Computed values

According to PBEsol, AuCsF6 (11-20) (R-3m) (12.1 Å thick layer) has a surface formation energy of 0.07 J m⁻². According to HSE06, Cu2MgY2 (100) (P4/mbm) (7.6 Å thick layer) (remark: doubtful: it includes the strain energy of another functional's geometry) has a surface formation energy of 1.23 J m⁻². According to r2SCAN+rVV10, the (101) surface of Cr8Rh (I4/mmm) (10.8 Å film) has a surface formation energy of 3.70 J m⁻². At the HSE06 level, FeIr2Pd (11-20) (R-3m) (4.0 Å thick layer) (remark: doubtful: it includes the strain energy of another functional's geometry) shows a surface formation energy of 2.37 J m⁻². At the r2SCAN+rVV10 level, the (101) surface of IrPtSn4 (P4/mmm) (14.8 Å film) shows a surface formation energy of 0.91 J m⁻². According to PBEsol, AlMn (101) (I4_1/amd) (6.6 Å thick layer) has a surface formation energy of 2.47 J m⁻². At the HISS level, the (110) surface of MgRhSb (F-43m) (6.6 Å film) (remark: doubtful: it includes the strain energy of another functional's geometry) shows a surface formation energy of 1.02 J m⁻². According to r²SCAN, Cu2Pt (11-20) (P-3m1) (6.7 Å thick layer) has a surface formation energy of 1.93 J m⁻². According to r²SCAN, Li2O6RuSn (100) (Pnn2) (9.8 Å thick layer) has a surface formation energy of 0.64 J m⁻². At the r2SCAN+D4 level, AuBa2Cu (11-20) (R3m) (9.1 Å thick layer) shows a surface formation energy of 0.58 J m⁻². At the HSEsol level, GeRh2Zn (110) (P4/mmm) (6.4 Å thick layer) (remark: doubtful: it includes the strain energy of another functional's geometry) shows a surface formation energy of 1.53 J m⁻². At the MEAM (force field) level, NiPt3 (11-20) (R-3m) (8.2 Å thick layer) shows a surface formation energy of 2.12 J m⁻². At the PBEsol level, the (11-20) surface of Ga3Al2PSb4 (R3m) (4.2 Å film) shows a surface formation energy of 0.47 J m⁻². At the HSE06 level, NiSe4Y5 (110) (I4/m) (12.6 Å thick layer) (remark: doubtful: it includes the strain energy of another functional's geometry) shows a surface formation energy of 0.69 J m⁻². According to PET-OMat-S (machine-learned potential), AlNbNiRu (110) (F-43m) (4.3 Å thick layer) has a surface formation energy of 1.84 J m⁻². According to r2SCAN+rVV10, the (001) surface of Ti2Rh3 (I4/mmm) (14.9 Å film) (remark: doubtful: it includes the strain energy of another functional's geometry) has a surface formation energy of 2.02 J m⁻². At the PBEsol level, IrMgSc2 (110) (Fm-3m) (11.7 Å thick layer) shows a surface formation energy of 1.33 J m⁻². At the PET-MAD-S 1.6 (machine-learned potential) level, Au4Cu2Zn3 (010) (C2/m) (5.7 Å thick layer) shows a surface formation energy of 1.23 J m⁻². At the PET-OMat-S (machine-learned potential) level, InS2Sc (11-20) (P6_3/mmc) (3.7 Å thick layer) shows a surface formation energy of 0.36 J m⁻². At the MS1 level, AuSiY (11-20) (P-6m2) (8.5 Å thick layer) (remark: doubtful: it includes the strain energy of another functional's geometry) shows a surface formation energy of 1.46 J m⁻². At the HSE06 level, Rh5Ti6V (010) (Cmmm) (6.4 Å thick layer) (remark: doubtful: it includes the strain energy of another functional's geometry) shows a surface formation energy of 2.02 J m⁻². At the r2SCAN+D3(BJ)-ATM level, MgY2 (001) (Cmcm) (5.4 Å thick layer) shows a surface formation energy of 1.05 J m⁻². According to r2SCAN+SOC, the (110) surface of TlInF3 (C2/m) (8.4 Å film) (remark: doubtful: it includes the strain energy of another functional's geometry) has a surface formation energy of 0.24 J m⁻². According to LDA, AuPb3 (100) (I-42m) (9.0 Å thick layer) (remark: doubtful: it includes the strain energy of another functional's geometry) has a surface formation energy of 0.67 J m⁻².